| Compound | Space group | Case | Theory | Result |
|---|---|---|---|---|
| ThZrAs₂ | R-3m | - | DFT (r2SCAN) | B0 113 GPa |
| Ca₇Cu₈NiO₁₆ | Amm2 | - | r2SCAN+U | elastic shear modulus 48 GPa; Young's modulus of elasticity 127 GPa |
| Rh2InH2 | I4/mmm | - | r2SCAN+rVV10 | E_form -0.2 eV/atom |
| TlDy₁₅O₂₃(O₂) | P1 | (-131) surface plane | DFT (r2SCAN) | E_surf 1.0 J m⁻² |
| Tl₂CdTe₄ | I-4 | - | r2SCAN+rVV10 | elastic shear modulus 13 GPa; Young's modulus of elasticity 34 GPa |
| PbMg2O4 | P4122 | (001) surface | DFT (r2SCAN) | E_surf 1.1 J m⁻² |
| Zr₁₃Pd₁₁Cu₂Pb₁₃ | R3 | neutral Zr vacancy (V_Zr), Zr-rich chemical potentials | DFT (r2SCAN) | energy of formation 1.1 eV |
| Cd₂SnSiP₄ | I-4 | - | DFT (r2SCAN) | E_form -0.2 eV/atom |
| Hf₇AsO₁₆ (010) surface | P1 | - | DFT (r2SCAN) | E_surf 1.3 J m⁻² |
| MgIn₄Al₂SiP₈ | P2 | - | r2SCAN+rVV10 | volume 23 Å^3/atom |
| Rb4NaVWO4F8 | P21/m | - | r2SCAN+rVV10 | density 4.66 g/cm^3; decomposition energy ΔEd (compound minus competing phases) -9 meV per atom; energy of cohesion 4.86 eV/atom |
| K₈Gd₈O₁₃N₃H₃ (11-20) surface | R-3m | - | DFT (r2SCAN) | E_surf 0.9 J m⁻² |
| In₁₇RuNbMo₂O₃₆ | P1 | - | DFT (r2SCAN) | net magnetization 0.1 μ_B/atom |
| MgAl7Mo8O24 | P1 | - | r2SCAN+U | elastic shear modulus 60 GPa; Young's modulus of elasticity 155 GPa |
| CsLa₄Zn₂GeAsO₅ (001) surface | P2₁/m | - | DFT (r2SCAN) | workfunction 1.6 eV |
| Hf2Pt2N | P-3m1 | - | DFT (r2SCAN) | E_form -1.1 eV/atom |